Calculated properties

| Crystal | Space group | Method | Remark | Result | observed |
|---|---|---|---|---|---|
| SrAcPd2 | #38 | r²SCAN | - | electronic DOS at the Fermi energy 0.52 per eV per atom | - |
| La2RuZn2 | #12 | r²SCAN | metallic, and in good metals electrons carry most of the heat | Pugh's ratio B/G 4.57; compressional wave velocity 3.22 km/s; S-wave velocity VS 1.33 km/s; average acoustic velocity 1.50 km/s; Debye temperature TD 154 K; minimum phonon thermal conductivity 0.39 W/(m·K) | - |
| Li2MgPuO4 | #119 | r2SCAN+U | - | E_form -2.8 eV/atom | - |
| O-form phosphorus(V) oxide | - | r²SCAN | - | convex hull distance ΔE_hull 7 meV atom⁻¹; cohesive energy (E_coh) 5.11 eV/atom; ρ 2.66 g cm⁻³ | density = 2.72 g/cm³ (O-form, orthorhombic); P4O10 (amorphous): cohesive energy = 1626.8 kcal/mol (atomization enthalpy at 298 K, thermochemical enthalpies) |
| TaV2O6 | #1 | r2SCAN+U | - | Pugh's ratio B/G 2.08; compressional wave velocity 6.49 km/s; S-wave velocity VS 3.51 km/s; average acoustic velocity 3.92 km/s; Debye temperature TD 518 K; minimum phonon thermal conductivity 1.5 W/(m·K) | - |
| Ca2Mn2Si2C | #12 | r²SCAN | - | Mn 3d orbital occupancy per atom 5.7; band center ε_3d − EF of occupied Mn states -3.01 eV; Si 3p orbital occupancy per atom 3.6; band center ε_3p − EF of occupied Si states -2.81 eV; C 2p orbital occupancy per atom 3.5; band center ε_2p − EF of occupied C states -3.49 eV | - |
| SmCu2In | Fm-3m | r²SCAN | - | G 39.3 GPa; modulus of elasticity in tension 103 GPa; Poisson's ratio σ 0.31; ρ 8.78 g cm⁻³; bulk modulus −V(∂P/∂V) 90.9 GPa; universal elastic anisotropy (AU) 0.00 | - |
| Na3Ce2YS6 | #12 | r²SCAN | - | average Bader volume of Na 9.6 Å³; average Bader volume of Ce 20.2 Å³; average Bader volume of Y 14.6 Å³; average Bader volume of S 34.4 Å³ | - |